Computed values

[HSE06] quartz (SiO₂) (No. 154), C-P pair (C_O–P_Si), charge +1, spin 1, about C1 symmetry, nucleus: O with 1 P at 1.53 Å and 1 Si at 1.68 Å, 2.65 Å from the atom with the most spin: net p spin on the atom (in its PAW sphere) = 0.028 electrons
[HSE06] monoclinic HfO₂, Ni at an interstitial site, charge +3, spin 1/2, about C1 symmetry, nucleus: O with 4 Hf at 2.15 to 2.34 Å and 1 Ni at 2.42 Å, 2.42 Å from the atom with the most spin: net p spin on the atom (in its PAW sphere) = 0.073 electrons
[HSE06] α-Al₂O₃, Si-H pair (Si_Al–Hᵢ), charge -1, spin 1/2, about C3 symmetry, nucleus: O with 1 Si at 1.80 Å and 3 Al at 1.87 to 1.96 Å, 1.8 Å from the atom with the most spin, mean of 3 alike: net p spin on the atom (in its PAW sphere) = 0.047 electrons
[HSE06] β-Si₃N₄ (No. 176), substitutional Mn impurity at the Si site, charge 0, spin 3/2, about Cs symmetry, nucleus: N with 2 Si at 1.69 to 1.72 Å and 1 Mn at 1.85 Å, 1.85 Å from the atom with the most spin, mean of 2 alike: net p spin on the atom (in its PAW sphere) = 0.019 electrons